DFT results

formula	symmetry	measured	method	remark	result
CsSnI$_3$	Pnma, #62	-	AM05	it relaxed far from the starting structure	formation enthalpy -0.93 eV per atom
zincochromite (ZnCr$_2$O$_4$)	-	-	HSE06	-	calculated direct band gap 4.59 eV
D022 TaPd$_3$	-	a = 3.88, c = 7.978 Å (D022)	AM05	-	a 3.870 Å; cell length c 7.940 Å
K$_3$Cr$_2$P$_3$S$_{12}$	P2$_1$/c, #14	-	BLYP	it relaxed far from the starting structure	formation enthalpy -0.76 eV per atom
spinel CdCr$_2$Se$_4$	-	-	HSE06+D3	D3 may have made this false	formation enthalpy -0.94 eV per atom
spinel ZnCo$_2$O$_4$	-	-	PBEsol	-	formation enthalpy -1.28 eV per atom
Rb2In2(Te4O10)(TeO3)2	P-1	-	PBE	-	a 5.865 Å; b-axis lattice constant 7.791 Å; cell length c 11.311 Å; lattice angle α 79.37 °; β 89.63 °; angle between the a and b axes 71.85 °
Na$_3$Li(SO$_4$)$_2$·6H$_2$O	R3c, #161	-	HSEsol	-	C$_{33}$ 57.0 GPa; C$_{44}$ 14.8 GPa; C$_{66}$ 17.5 GPa